Q: What does rev-vdW-DF2 give for TaCp2 adsorbed on Si-terminated TaSi2(10-12)?
A: The shortest bond from adsorbate Ta to surface Si is 2.57 Å, the shortest bond from adsorbate Ta to surface Ta is 2.94 Å, the shortest bond from adsorbate C to surface Ta is 2.53 Å, the shortest bond from adsorbate H to surface Ta is 1.99 Å, the longest Ta-C bond length within the adsorbate is 2.46 Å and the longest C-C bond length within the adsorbate is 1.49 Å.